Relaxed structures from a DFT study of these cases:
- Co(CO)3(NO) adsorbed on amorphous SiO2 with 4.1 OH per nm²
- the reaction Co(CO)3(NO) → Co(CO)2(NO)* + CO on amorphous SiO2 with 4.1 OH per nm²

They can include metastable forms and reference structures, such as a clean host or a free molecule. Learned potentials proposed many of the starting structures, and made any amorphous part.

A slab (C3CoH12NO64Si29), relaxed in r2SCAN+rVV10 with the first 34 atoms held:
110
Lattice="12.0481 0 0 -0.1842 12.0409 0 0 0 30" pbc="T T F"
H 6.495 8.504 6
H 1.397 2.37 6.221
H 5.891 4.253 6.189
H 11.44 11.547 6.236
O 0.269 11.59 6.618
O 0.771 2.226 6.933
O 8.161 3.645 7.092
H 10.634 4.226 7.212
Si 6.606 3.958 7.436
Si 6.571 8.685 7.449
Si 0.771 0.764 7.654
O 7.192 10.182 7.744
H 2.94 4.14 7.884
Si 9.444 3.98 8.027
O 5.941 2.668 8.148
O 7.549 7.546 8.092
O 5.076 8.57 8.086
O 2.237 0.405 8.21
O 6.488 5.182 8.481
O 9.145 0.083 8.704
O 11.695 0.874 8.784
O 9.067 5.368 8.81
O 3.884 10.753 8.875
O 9.703 2.679 8.951
Si 7.654 6.183 8.968
Si 7.948 10.878 9
Si 3.326 0.06 9.346
Si 10.2 1.178 9.301
Si 4.285 9.267 9.312
O 8.806 9.659 9.647
O 2.968 8.441 9.835
O 6.863 11.426 10.101
O 5.329 9.28 10.562
O 2.308 11.819 10.685
Si 3.02 4.298 9.332
O 3.01 5.894 9.47
O 4.47 1.166 9.661
Si 5.369 2.515 9.674
O 4.391 3.751 9.986
O 1.813 3.598 10.16
O 7.312 6.415 10.535
Si 2.848 7.024 10.582
O 6.532 2.619 10.818
O 10.356 1.09 10.901
Si 9.196 9.461 11.212
O 1.41 6.786 11.299
O 11.715 3.301 11.531
O 10.69 9.96 11.489
O 4.129 7.039 11.59
O 9.05 3.182 11.744
Si 1.281 3.317 11.664
O 8.993 7.949 11.71
Si 7.115 11.49 11.703
Si 10.455 2.366 11.903
Si 4.959 8.411 11.916
Si 7.625 2.438 12.009
Si 7.645 7.078 11.964
Si 1.993 0.277 12.135
O 7.967 0.86 12.053
O 8.186 10.36 12.098
O 1.889 1.906 12.212
O 0.326 11.759 12.355
O 6.405 8.003 12.49
O 1.679 4.565 12.661
O 5.868 11.317 12.718
Si 1.176 6.121 12.766
Si 11.428 10.546 12.798
O 3.972 9.274 12.856
O 4.392 2.684 13.239
O 7.922 6.046 13.171
O 0.248 9.299 13.35
O 2.754 11.64 13.272
O 10.735 1.828 13.392
O 11.714 6.143 13.376
O 7.221 2.781 13.539
O 1.97 7.162 13.743
O 10.356 11.198 13.849
Si 3.371 10.297 13.959
C 4.065 2.807 14.323
Si 1.182 8.457 14.378
Si 5.971 11.281 14.367
Si 10.364 0.67 14.462
H 8.03 10.403 14.528
Si 8.223 6.477 14.725
O 9.683 7.219 14.731
O 6.301 0.735 14.921
O 8.832 0.973 14.876
Si 7.461 1.861 14.881
Si 11.175 6.64 14.85
O 2.293 9.506 14.886
O 7.135 10.253 14.855
O 4.574 10.726 14.933
H 7.02 8.355 15.133
O 7.089 7.414 15.354
O 0.144 7.781 15.431
O 8.346 5.131 15.633
O 11.38 0.704 15.714
O 11.05 5.386 15.88
Co 3.497 3.041 16.001
H 9.255 4.993 15.955
H 7.566 3.713 16.07
H 11.786 4.79 16.062
H 11.551 1.534 16.164
O 7.305 2.774 16.184
N 1.9 3.177 16.237
O 0.746 3.244 16.434
C 4.564 4.384 16.517
C 4.273 1.694 16.896
O 5.22 5.248 16.858
O 4.697 0.845 17.521

A slab (C3CoH12NO64Si29), relaxed in r2SCAN+rVV10 with the first 34 atoms held:
110
Lattice="12.0481 0 0 -0.1842 12.0409 0 0 0 30" pbc="T T F"
H 6.495 8.504 6
H 1.397 2.37 6.221
H 5.891 4.253 6.189
H 11.44 11.547 6.236
O 0.269 11.59 6.618
O 0.771 2.226 6.933
O 8.161 3.645 7.092
H 10.634 4.226 7.212
Si 6.606 3.958 7.436
Si 6.571 8.685 7.449
Si 0.771 0.764 7.654
O 7.192 10.182 7.744
H 2.94 4.14 7.884
Si 9.444 3.98 8.027
O 5.941 2.668 8.148
O 7.549 7.546 8.092
O 5.076 8.57 8.086
O 2.237 0.405 8.21
O 6.488 5.182 8.481
O 9.145 0.083 8.704
O 11.695 0.874 8.784
O 9.067 5.368 8.81
O 3.884 10.753 8.875
O 9.703 2.679 8.951
Si 7.654 6.183 8.968
Si 7.948 10.878 9
Si 3.326 0.06 9.346
Si 10.2 1.178 9.301
Si 4.285 9.267 9.312
O 8.806 9.659 9.647
O 2.968 8.441 9.835
O 6.863 11.426 10.101
O 5.329 9.28 10.562
O 2.308 11.819 10.685
Si 3.016 4.295 9.331
O 3.004 5.89 9.474
O 4.471 1.165 9.663
Si 5.368 2.515 9.672
O 4.387 3.749 9.979
O 1.81 3.59 10.158
O 7.316 6.415 10.535
Si 2.846 7.025 10.58
O 6.526 2.621 10.82
O 10.358 1.088 10.9
Si 9.199 9.465 11.212
O 1.401 6.801 11.289
O 11.727 3.272 11.549
O 10.694 9.972 11.477
O 4.125 7.039 11.59
Si 1.292 3.31 11.668
O 8.998 7.952 11.71
Si 7.116 11.49 11.706
O 9.05 3.182 11.761
Si 10.452 2.355 11.912
Si 4.96 8.408 11.914
O 7.984 0.86 12.02
Si 7.622 2.43 12.006
Si 7.65 7.08 11.963
Si 2.011 0.284 12.14
O 8.185 10.357 12.101
O 1.948 1.92 12.229
O 0.335 11.78 12.354
O 6.406 8 12.488
O 1.665 4.577 12.647
Si 1.16 6.129 12.749
O 5.881 11.344 12.743
Si 11.451 10.546 12.781
O 3.979 9.271 12.859
O 4.735 4.247 13.007
O 7.925 6.051 13.174
O 11.694 6.162 13.35
O 0.279 9.294 13.309
O 2.763 11.632 13.271
O 10.718 1.813 13.403
O 7.193 2.736 13.538
O 1.964 7.149 13.741
O 10.391 11.171 13.855
Si 3.373 10.29 13.963
C 4.423 4.208 14.102
Si 1.184 8.456 14.366
Si 5.961 11.294 14.396
Si 10.351 0.638 14.455
H 8.024 10.441 14.611
Si 8.212 6.492 14.727
O 9.67 7.238 14.74
O 8.793 0.864 14.809
Si 11.161 6.651 14.829
Si 7.466 1.822 14.88
O 2.289 9.502 14.884
O 7.117 10.253 14.88
O 4.569 10.711 14.944
O 6.268 0.741 14.984
H 6.989 8.359 15.135
O 7.062 7.415 15.35
O 0.129 7.793 15.409
O 1.076 3.385 15.606
O 11.328 0.715 15.737
C 2.183 3.71 15.656
O 8.339 5.157 15.65
Co 3.861 4.172 15.805
H 11.763 4.713 15.835
O 11.063 5.375 15.84
H 9.255 5.005 15.944
H 7.651 3.704 16.028
H 11.544 1.572 16.109
O 7.479 2.75 16.177
C 3.837 5.927 16.159
O 3.799 7.04 16.398
N 4.618 3.243 16.933
O 5.012 2.581 17.778

A slab (C3CoH12NO64Si29), relaxed in r2SCAN+rVV10 with the first 34 atoms held:
110
Lattice="12.0481 0 0 -0.1842 12.0409 0 0 0 30" pbc="T T F"
H 6.495 8.504 6
H 1.397 2.37 6.221
H 5.891 4.253 6.189
H 11.44 11.547 6.236
O 0.269 11.59 6.618
O 0.771 2.226 6.933
O 8.161 3.645 7.092
H 10.634 4.226 7.212
Si 6.606 3.958 7.436
Si 6.571 8.685 7.449
Si 0.771 0.764 7.654
O 7.192 10.182 7.744
H 2.94 4.14 7.884
Si 9.444 3.98 8.027
O 5.941 2.668 8.148
O 7.549 7.546 8.092
O 5.076 8.57 8.086
O 2.237 0.405 8.21
O 6.488 5.182 8.481
O 9.145 0.083 8.704
O 11.695 0.874 8.784
O 9.067 5.368 8.81
O 3.884 10.753 8.875
O 9.703 2.679 8.951
Si 7.654 6.183 8.968
Si 7.948 10.878 9
Si 3.326 0.06 9.346
Si 10.2 1.178 9.301
Si 4.285 9.267 9.312
O 8.806 9.659 9.647
O 2.968 8.441 9.835
O 6.863 11.426 10.101
O 5.329 9.28 10.562
O 2.308 11.819 10.685
Si 3.013 4.297 9.333
O 2.997 5.892 9.47
O 4.471 1.166 9.663
Si 5.368 2.517 9.673
O 4.385 3.75 9.984
O 1.809 3.597 10.169
O 7.308 6.423 10.53
Si 2.847 7.024 10.581
O 6.523 2.627 10.826
O 10.355 1.089 10.9
Si 9.2 9.463 11.211
O 1.41 6.797 11.305
O 10.694 9.974 11.476
O 11.73 3.266 11.559
O 4.131 7.038 11.581
Si 1.296 3.312 11.681
O 8.994 7.951 11.711
Si 7.117 11.486 11.704
O 9.049 3.175 11.784
Si 10.455 2.349 11.921
Si 4.959 8.406 11.912
O 7.979 0.857 12.013
Si 7.617 2.426 12.014
Si 7.644 7.078 11.96
Si 2.016 0.288 12.14
O 8.192 10.359 12.104
O 1.961 1.921 12.23
O 0.337 11.79 12.346
O 6.405 8.001 12.494
O 1.667 4.573 12.667
O 5.884 11.326 12.741
Si 1.165 6.125 12.766
O 3.965 9.265 12.849
Si 11.464 10.55 12.772
O 7.917 6.026 13.149
O 4.867 4.654 13.184
O 0.311 9.302 13.276
O 2.766 11.631 13.272
O 10.731 1.794 13.404
O 11.695 6.178 13.356
O 7.17 2.711 13.546
O 1.967 7.146 13.761
O 10.421 11.161 13.874
Si 3.372 10.284 13.959
C 4.552 4.325 14.23
Si 1.186 8.462 14.356
Si 5.969 11.256 14.392
Si 10.344 0.638 14.456
H 8.008 10.345 14.5
Si 8.218 6.431 14.706
O 9.651 7.223 14.705
O 8.775 0.82 14.774
Si 11.155 6.674 14.829
Si 7.455 1.786 14.88
O 2.289 9.504 14.89
O 7.125 10.209 14.863
O 4.578 10.674 14.941
O 6.263 0.699 14.992
H 6.961 8.256 15.146
O 7.055 7.316 15.365
O 0.1 7.844 15.395
O 8.399 5.075 15.586
O 11.29 0.9 15.742
Co 4.009 3.769 15.844
H 9.306 4.965 15.925
O 11.068 5.424 15.87
N 3.665 2.172 15.985
H 7.715 3.633 16.048
O 3.333 1.081 16.118
O 7.487 2.691 16.193
C 2.654 4.8 16.244
H 11.877 5.144 16.31
H 11.251 0.294 16.483
O 1.755 5.44 16.571
C 5.236 4.448 16.962
O 5.956 4.894 17.723

A slab (C3CoH12NO64Si29), relaxed in r2SCAN+rVV10 with the first 34 atoms held:
110
Lattice="12.0481 0 0 -0.1842 12.0409 0 0 0 30" pbc="T T F"
H 6.495 8.504 6
H 1.397 2.37 6.221
H 5.891 4.253 6.189
H 11.44 11.547 6.236
O 0.269 11.59 6.618
O 0.771 2.226 6.933
O 8.161 3.645 7.092
H 10.634 4.226 7.212
Si 6.606 3.958 7.436
Si 6.571 8.685 7.449
Si 0.771 0.764 7.654
O 7.192 10.182 7.744
H 2.94 4.14 7.884
Si 9.444 3.98 8.027
O 5.941 2.668 8.148
O 7.549 7.546 8.092
O 5.076 8.57 8.086
O 2.237 0.405 8.21
O 6.488 5.182 8.481
O 9.145 0.083 8.704
O 11.695 0.874 8.784
O 9.067 5.368 8.81
O 3.884 10.753 8.875
O 9.703 2.679 8.951
Si 7.654 6.183 8.968
Si 7.948 10.878 9
Si 3.326 0.06 9.346
Si 10.2 1.178 9.301
Si 4.285 9.267 9.312
O 8.806 9.659 9.647
O 2.968 8.441 9.835
O 6.863 11.426 10.101
O 5.329 9.28 10.562
O 2.308 11.819 10.685
Si 3.015 4.294 9.332
O 3.007 5.89 9.463
O 4.471 1.165 9.661
Si 5.368 2.515 9.671
O 4.386 3.747 9.989
O 1.809 3.591 10.161
O 7.322 6.415 10.536
Si 2.85 7.021 10.573
O 6.53 2.619 10.812
O 10.36 1.094 10.902
Si 9.203 9.469 11.21
O 1.407 6.789 11.284
O 10.694 9.987 11.479
O 11.732 3.277 11.565
O 4.132 7.031 11.577
Si 1.3 3.309 11.675
O 9.006 7.956 11.707
Si 7.114 11.486 11.705
O 9.049 3.177 11.774
Si 10.456 2.356 11.921
Si 4.964 8.4 11.911
O 7.977 0.856 12.03
Si 7.617 2.428 12.006
Si 7.661 7.08 11.963
Si 2.017 0.28 12.144
O 8.185 10.355 12.1
O 1.95 1.915 12.226
O 0.346 11.771 12.377
O 6.41 7.991 12.488
O 1.694 4.574 12.651
Si 1.179 6.124 12.75
O 5.876 11.323 12.735
Si 11.436 10.556 12.796
O 3.975 9.256 12.854
O 7.964 6.055 13.17
O 0.232 9.29 13.342
O 2.785 11.631 13.264
O 10.723 1.815 13.411
O 11.715 6.144 13.355
O 7.151 2.741 13.523
O 5.135 4.909 13.542
O 1.971 7.168 13.726
O 10.363 11.193 13.852
Si 3.378 10.282 13.957
Si 1.176 8.457 14.369
Si 5.963 11.272 14.387
Si 10.324 0.655 14.468
C 4.579 4.772 14.526
H 8.029 10.409 14.545
Si 8.239 6.474 14.728
O 8.777 0.932 14.829
Si 11.189 6.62 14.84
O 9.699 7.212 14.767
Si 7.413 1.838 14.875
O 2.277 9.513 14.871
O 7.135 10.246 14.867
O 4.58 10.675 14.942
O 6.251 0.722 14.964
H 7.009 8.334 15.139
O 7.084 7.391 15.354
O 0.154 7.762 15.425
O 1.129 3.298 15.605
O 8.355 5.127 15.638
O 11.291 0.692 15.76
N 2.165 3.812 15.78
H 11.782 4.648 15.78
O 11.1 5.328 15.833
H 9.268 4.968 15.936
H 7.595 3.706 16.038
Co 3.57 4.599 15.995
O 7.344 2.768 16.169
H 11.337 1.482 16.3
C 3.465 6.307 16.49
O 3.368 7.399 16.801
C 4.66 3.985 17.288
O 5.262 3.61 18.177

A slab (C3CoH12NO64Si29), relaxed in r2SCAN+rVV10 with the first 34 atoms held:
110
Lattice="12.0481 0 0 -0.1842 12.0409 0 0 0 30" pbc="T T F"
H 6.495 8.504 6
H 1.397 2.37 6.221
H 5.891 4.253 6.189
H 11.44 11.547 6.236
O 0.269 11.59 6.618
O 0.771 2.226 6.933
O 8.161 3.645 7.092
H 10.634 4.226 7.212
Si 6.606 3.958 7.436
Si 6.571 8.685 7.449
Si 0.771 0.764 7.654
O 7.192 10.182 7.744
H 2.94 4.14 7.884
Si 9.444 3.98 8.027
O 5.941 2.668 8.148
O 7.549 7.546 8.092
O 5.076 8.57 8.086
O 2.237 0.405 8.21
O 6.488 5.182 8.481
O 9.145 0.083 8.704
O 11.695 0.874 8.784
O 9.067 5.368 8.81
O 3.884 10.753 8.875
O 9.703 2.679 8.951
Si 7.654 6.183 8.968
Si 7.948 10.878 9
Si 3.326 0.06 9.346
Si 10.2 1.178 9.301
Si 4.285 9.267 9.312
O 8.806 9.659 9.647
O 2.968 8.441 9.835
O 6.863 11.426 10.101
O 5.329 9.28 10.562
O 2.308 11.819 10.685
Si 3.015 4.296 9.331
O 3.008 5.893 9.458
O 4.471 1.165 9.661
Si 5.367 2.516 9.672
O 4.384 3.748 9.987
O 1.808 3.599 10.163
O 7.319 6.421 10.533
Si 2.852 7.021 10.572
O 6.525 2.625 10.818
O 10.354 1.094 10.901
Si 9.199 9.471 11.213
O 1.413 6.785 11.288
O 10.688 9.993 11.486
O 11.732 3.273 11.56
O 4.134 7.033 11.574
Si 1.3 3.31 11.676
O 9.002 7.958 11.714
Si 7.11 11.487 11.705
O 9.045 3.179 11.777
Si 10.452 2.359 11.917
Si 4.963 8.401 11.912
O 7.97 0.858 12.023
Si 7.612 2.43 12.012
Si 7.656 7.079 11.963
Si 2.016 0.284 12.142
O 8.185 10.361 12.105
O 1.96 1.918 12.223
O 0.336 11.793 12.359
O 6.408 7.991 12.494
O 1.688 4.568 12.661
O 5.872 11.318 12.732
Si 1.179 6.119 12.752
Si 11.449 10.565 12.789
O 3.969 9.253 12.853
O 7.955 6.037 13.155
O 11.709 6.148 13.344
O 0.275 9.308 13.307
O 2.767 11.621 13.266
O 10.721 1.817 13.406
O 5.097 4.941 13.419
O 7.155 2.729 13.536
O 1.966 7.158 13.737
O 10.402 11.19 13.884
Si 3.37 10.277 13.958
Si 1.177 8.459 14.357
Si 5.956 11.258 14.384
Si 10.327 0.668 14.465
C 4.657 4.838 14.466
H 8.003 10.362 14.492
Si 8.236 6.421 14.719
O 8.762 0.87 14.794
Si 11.187 6.623 14.829
O 9.684 7.178 14.763
Si 7.418 1.806 14.875
O 2.281 9.501 14.886
O 7.122 10.222 14.859
O 4.571 10.67 14.942
O 6.241 0.706 14.965
H 6.978 8.255 15.146
O 7.079 7.318 15.373
O 0.114 7.803 15.395
O 8.381 5.058 15.598
O 11.278 0.94 15.745
O 11.135 5.342 15.842
O 2.877 1.974 15.932
H 11.876 4.736 15.909
H 9.288 4.911 15.916
C 3.292 3.036 16.001
H 7.632 3.644 16.067
Co 3.916 4.711 16.084
O 7.376 2.708 16.189
H 11.299 0.31 16.466
N 2.99 5.981 16.538
O 2.465 6.938 16.914
C 5.274 4.619 17.238
O 6.094 4.657 18.028

A slab (C3CoH12NO64Si29), relaxed in r2SCAN+rVV10 with the first 34 atoms held:
110
Lattice="12.0481 0 0 -0.1842 12.0409 0 0 0 30" pbc="T T F"
H 6.495 8.504 6
H 1.397 2.37 6.221
H 5.891 4.253 6.189
H 11.44 11.547 6.236
O 0.269 11.59 6.618
O 0.771 2.226 6.933
O 8.161 3.645 7.092
H 10.634 4.226 7.212
Si 6.606 3.958 7.436
Si 6.571 8.685 7.449
Si 0.771 0.764 7.654
O 7.192 10.182 7.744
H 2.94 4.14 7.884
Si 9.444 3.98 8.027
O 5.941 2.668 8.148
O 7.549 7.546 8.092
O 5.076 8.57 8.086
O 2.237 0.405 8.21
O 6.488 5.182 8.481
O 9.145 0.083 8.704
O 11.695 0.874 8.784
O 9.067 5.368 8.81
O 3.884 10.753 8.875
O 9.703 2.679 8.951
Si 7.654 6.183 8.968
Si 7.948 10.878 9
Si 3.326 0.06 9.346
Si 10.2 1.178 9.301
Si 4.285 9.267 9.312
O 8.806 9.659 9.647
O 2.968 8.441 9.835
O 6.863 11.426 10.101
O 5.329 9.28 10.562
O 2.308 11.819 10.685
Si 3.015 4.295 9.332
O 3.01 5.891 9.464
O 4.472 1.164 9.661
Si 5.368 2.515 9.672
O 4.384 3.746 9.988
O 1.806 3.598 10.163
O 7.32 6.418 10.536
Si 2.85 7.022 10.574
O 6.53 2.622 10.816
O 10.361 1.093 10.901
Si 9.201 9.469 11.211
O 1.407 6.787 11.285
O 10.692 9.99 11.471
O 11.734 3.272 11.573
O 4.129 7.036 11.582
Si 1.301 3.312 11.678
O 9.003 7.956 11.711
Si 7.114 11.486 11.706
O 9.052 3.177 11.774
Si 10.457 2.352 11.924
Si 4.962 8.404 11.913
O 7.979 0.856 12.023
Si 7.62 2.428 12.007
Si 7.657 7.081 11.963
Si 2.02 0.285 12.142
O 8.186 10.356 12.102
O 1.958 1.919 12.225
O 0.348 11.776 12.368
O 6.407 7.993 12.491
O 1.694 4.575 12.656
O 5.878 11.326 12.739
Si 1.179 6.125 12.752
Si 11.446 10.554 12.782
O 3.974 9.26 12.857
O 7.948 6.051 13.169
O 5.074 4.696 13.275
O 0.245 9.284 13.311
O 2.784 11.637 13.263
O 10.717 1.803 13.413
O 11.715 6.147 13.358
O 7.169 2.732 13.531
O 1.972 7.17 13.727
O 10.389 11.182 13.857
Si 3.373 10.288 13.957
C 4.633 4.721 14.324
Si 1.174 8.461 14.358
Si 5.958 11.273 14.392
Si 10.326 0.64 14.469
H 8.021 10.413 14.575
Si 8.235 6.47 14.725
O 8.77 0.883 14.814
Si 11.185 6.629 14.839
O 9.692 7.213 14.753
Si 7.429 1.821 14.875
O 2.265 9.524 14.867
O 7.122 10.24 14.875
O 4.572 10.684 14.944
O 6.248 0.723 14.971
H 6.998 8.327 15.142
O 7.08 7.384 15.356
O 0.146 7.779 15.416
O 8.358 5.125 15.635
O 11.272 0.705 15.776
O 1.287 3.55 15.782
O 11.093 5.348 15.845
N 2.321 4.089 15.852
H 11.823 4.717 15.875
Co 3.779 4.805 15.893
H 9.271 4.971 15.935
H 7.63 3.688 16.036
O 7.413 2.743 16.175
C 3.927 6.557 16.21
H 11.145 1.406 16.417
O 4.006 7.674 16.419
C 4.883 4.236 17.191
O 5.493 3.913 18.094

A slab (H12O60Si29), relaxed in r2SCAN+rVV10 with the first 34 atoms held:
101
Lattice="12.0481 0 0 -0.1842 12.0409 0 0 0 30" pbc="T T F"
H 6.495 8.504 6
H 1.397 2.37 6.221
H 5.891 4.253 6.189
H 11.44 11.547 6.236
O 0.269 11.59 6.618
O 0.771 2.226 6.933
O 8.161 3.645 7.092
H 10.634 4.226 7.212
Si 6.606 3.958 7.436
Si 6.571 8.685 7.449
Si 0.771 0.764 7.654
O 7.192 10.182 7.744
H 2.94 4.14 7.884
Si 9.444 3.98 8.027
O 5.941 2.668 8.148
O 7.549 7.546 8.092
O 5.076 8.57 8.086
O 2.237 0.405 8.21
O 6.488 5.182 8.481
O 9.145 0.083 8.704
O 11.695 0.874 8.784
O 9.067 5.368 8.81
O 3.884 10.753 8.875
O 9.703 2.679 8.951
Si 7.654 6.183 8.968
Si 7.948 10.878 9
Si 3.326 0.06 9.346
Si 10.2 1.178 9.301
Si 4.285 9.267 9.312
O 8.806 9.659 9.647
O 2.968 8.441 9.835
O 6.863 11.426 10.101
O 5.329 9.28 10.562
O 2.308 11.819 10.685
Si 3.016 4.295 9.329
O 3.012 5.891 9.454
O 4.471 1.165 9.66
Si 5.366 2.515 9.67
O 4.385 3.748 9.988
O 1.808 3.594 10.156
O 7.323 6.419 10.536
Si 2.853 7.018 10.568
O 6.528 2.624 10.81
O 10.352 1.095 10.902
Si 9.196 9.473 11.216
O 1.409 6.782 11.274
O 11.73 3.278 11.549
O 10.681 9.997 11.505
O 4.136 7.026 11.574
Si 1.298 3.308 11.669
O 9 7.96 11.716
Si 7.106 11.492 11.704
O 9.042 3.182 11.774
Si 10.451 2.365 11.912
Si 4.961 8.399 11.909
O 7.965 0.863 12.033
Si 7.609 2.436 12.01
Si 7.655 7.082 11.966
Si 2.011 0.279 12.143
O 8.179 10.363 12.104
O 1.947 1.912 12.217
O 0.336 11.779 12.375
O 6.407 7.997 12.49
O 1.691 4.568 12.649
Si 1.18 6.118 12.74
O 5.863 11.323 12.724
O 3.964 9.253 12.846
Si 11.428 10.571 12.816
O 7.94 6.05 13.171
O 11.716 6.137 13.345
O 2.767 11.62 13.268
O 10.724 1.83 13.403
O 0.227 9.307 13.364
O 7.133 2.757 13.522
O 1.967 7.168 13.713
O 10.374 11.22 13.891
Si 3.37 10.273 13.955
Si 1.175 8.447 14.366
Si 5.952 11.276 14.377
Si 10.304 0.701 14.472
H 8.012 10.408 14.477
Si 8.236 6.458 14.73
O 8.745 0.928 14.805
Si 11.198 6.598 14.834
O 9.706 7.178 14.758
O 6.225 0.727 14.949
Si 7.385 1.848 14.874
O 2.282 9.494 14.882
O 7.136 10.262 14.853
O 4.574 10.67 14.936
H 7.029 8.339 15.13
O 7.113 7.403 15.368
O 0.155 7.746 15.422
O 8.342 5.107 15.63
O 11.251 0.971 15.757
O 11.108 5.307 15.83
H 11.849 4.708 15.94
H 9.248 4.92 15.926
H 7.538 3.696 16.068
O 7.318 2.75 16.185
H 11.144 0.433 16.542

A slab (C2CoH12NO63Si29), relaxed in r2SCAN+rVV10 with the first 34 atoms held:
108
Lattice="12.0481 0 0 -0.1842 12.0409 0 0 0 30" pbc="T T F"
H 6.495 8.504 6
H 1.397 2.37 6.221
H 5.891 4.253 6.189
H 11.44 11.547 6.236
O 0.269 11.59 6.618
O 0.771 2.226 6.933
O 8.161 3.645 7.092
H 10.634 4.226 7.212
Si 6.606 3.958 7.436
Si 6.571 8.685 7.449
Si 0.771 0.764 7.654
O 7.192 10.182 7.744
H 2.94 4.14 7.884
Si 9.444 3.98 8.027
O 5.941 2.668 8.148
O 7.549 7.546 8.092
O 5.076 8.57 8.086
O 2.237 0.405 8.21
O 6.488 5.182 8.481
O 9.145 0.083 8.704
O 11.695 0.874 8.784
O 9.067 5.368 8.81
O 3.884 10.753 8.875
O 9.703 2.679 8.951
Si 7.654 6.183 8.968
Si 7.948 10.878 9
Si 3.326 0.06 9.346
Si 10.2 1.178 9.301
Si 4.285 9.267 9.312
O 8.806 9.659 9.647
O 2.968 8.441 9.835
O 6.863 11.426 10.101
O 5.329 9.28 10.562
O 2.308 11.819 10.685
Si 3.023 4.298 9.329
O 3.02 5.895 9.443
O 4.469 1.165 9.659
Si 5.364 2.513 9.664
O 4.392 3.75 9.989
O 1.819 3.6 10.16
O 7.324 6.421 10.535
Si 2.858 7.016 10.563
O 6.541 2.603 10.788
O 10.349 1.096 10.903
Si 9.195 9.473 11.218
O 1.414 6.771 11.267
O 11.737 3.281 11.534
O 10.667 10.023 11.526
O 4.143 7.025 11.558
Si 1.306 3.315 11.672
O 9.005 7.958 11.718
Si 7.102 11.485 11.704
O 9.042 3.179 11.763
Si 10.459 2.373 11.906
Si 4.965 8.392 11.911
Si 7.613 2.429 11.989
Si 7.659 7.076 11.967
Si 2.017 0.282 12.144
O 7.961 0.852 12.065
O 8.169 10.352 12.106
O 1.954 1.916 12.218
O 0.338 11.794 12.401
O 6.413 7.989 12.496
O 1.693 4.571 12.656
Si 1.188 6.125 12.742
O 5.856 11.302 12.716
Si 11.397 10.611 12.843
O 3.972 9.243 12.855
O 7.955 6.025 13.153
O 2.779 11.614 13.256
O 10.73 1.859 13.401
O 11.724 6.135 13.354
O 0.171 9.344 13.423
O 7.103 2.775 13.486
O 1.952 7.207 13.696
O 10.34 11.295 13.9
O 4.671 5.409 14.025
Si 3.375 10.271 13.955
Si 1.156 8.469 14.376
H 8.008 10.32 14.419
Si 5.963 11.239 14.365
Si 10.305 0.772 14.516
Si 8.265 6.367 14.721
Si 7.337 1.883 14.84
O 9.712 7.123 14.772
O 7.146 10.23 14.842
O 6.263 0.696 14.922
O 8.78 1.134 14.913
C 4.909 4.692 14.892
Si 11.219 6.583 14.851
O 2.272 9.513 14.88
O 4.58 10.665 14.939
H 6.998 8.178 15.195
O 7.128 7.247 15.424
O 0.162 7.74 15.439
O 8.439 4.967 15.551
O 3.006 1.655 15.688
H 0.048 0.71 15.885
O 11.171 0.961 15.863
C 3.9 2.349 15.912
H 9.346 4.838 15.881
O 11.153 5.294 15.851
H 7.532 3.72 16.024
O 7.037 2.863 16.104
H 11.943 4.812 16.105
Co 5.038 3.63 16.288
N 4.73 4.362 17.71
O 4.24 4.948 18.584

A slab (C2CoH12NO63Si29), relaxed in r2SCAN+rVV10 with the first 34 atoms held:
108
Lattice="12.0481 0 0 -0.1842 12.0409 0 0 0 30" pbc="T T F"
H 6.495 8.504 6
H 1.397 2.37 6.221
H 5.891 4.253 6.189
H 11.44 11.547 6.236
O 0.269 11.59 6.618
O 0.771 2.226 6.933
O 8.161 3.645 7.092
H 10.634 4.226 7.212
Si 6.606 3.958 7.436
Si 6.571 8.685 7.449
Si 0.771 0.764 7.654
O 7.192 10.182 7.744
H 2.94 4.14 7.884
Si 9.444 3.98 8.027
O 5.941 2.668 8.148
O 7.549 7.546 8.092
O 5.076 8.57 8.086
O 2.237 0.405 8.21
O 6.488 5.182 8.481
O 9.145 0.083 8.704
O 11.695 0.874 8.784
O 9.067 5.368 8.81
O 3.884 10.753 8.875
O 9.703 2.679 8.951
Si 7.654 6.183 8.968
Si 7.948 10.878 9
Si 3.326 0.06 9.346
Si 10.2 1.178 9.301
Si 4.285 9.267 9.312
O 8.806 9.659 9.647
O 2.968 8.441 9.835
O 6.863 11.426 10.101
O 5.329 9.28 10.562
O 2.308 11.819 10.685
Si 3.024 4.299 9.328
O 3.021 5.895 9.443
O 4.468 1.165 9.659
Si 5.364 2.513 9.664
O 4.394 3.75 9.989
O 1.821 3.6 10.161
O 7.323 6.421 10.534
Si 2.856 7.016 10.563
O 6.541 2.602 10.788
O 10.35 1.095 10.903
Si 9.194 9.472 11.218
O 1.411 6.771 11.265
O 11.738 3.281 11.53
O 10.665 10.025 11.529
O 4.141 7.027 11.559
Si 1.306 3.316 11.672
O 9.004 7.958 11.718
Si 7.101 11.484 11.704
O 9.043 3.179 11.755
Si 10.46 2.374 11.903
Si 4.964 8.393 11.911
Si 7.616 2.429 11.987
Si 7.658 7.076 11.967
Si 2.015 0.283 12.144
O 7.96 0.851 12.067
O 8.167 10.351 12.106
O 1.953 1.917 12.218
O 0.337 11.795 12.4
O 6.411 7.989 12.496
O 1.691 4.573 12.656
Si 1.183 6.126 12.741
O 5.853 11.298 12.713
Si 11.394 10.615 12.846
O 3.97 9.245 12.854
O 7.953 6.023 13.152
O 2.775 11.618 13.261
O 10.73 1.865 13.399
O 11.719 6.134 13.351
O 0.165 9.347 13.427
O 7.116 2.779 13.485
O 1.947 7.208 13.694
O 10.339 11.302 13.902
O 4.708 5.396 13.979
Si 3.371 10.27 13.955
Si 1.15 8.468 14.377
H 8.004 10.312 14.423
Si 5.962 11.236 14.362
Si 10.31 0.78 14.519
Si 8.258 6.364 14.722
Si 7.34 1.884 14.838
C 4.884 4.621 14.81
O 9.705 7.116 14.776
O 7.139 10.22 14.839
O 6.272 0.692 14.913
O 8.787 1.144 14.925
Si 11.213 6.577 14.851
O 2.269 9.512 14.88
O 4.576 10.669 14.938
H 6.985 8.173 15.193
O 7.117 7.243 15.422
O 0.156 7.735 15.438
O 8.417 4.964 15.555
O 2.738 1.77 15.823
O 11.147 5.285 15.845
H 0.068 0.759 15.874
O 11.181 0.973 15.862
H 9.323 4.826 15.884
N 3.752 2.331 15.979
H 7.482 3.717 16.045
O 7.006 2.851 16.105
Co 4.921 3.45 16.116
H 11.934 4.791 16.084
C 4.866 4.46 17.57
O 4.659 5.15 18.461
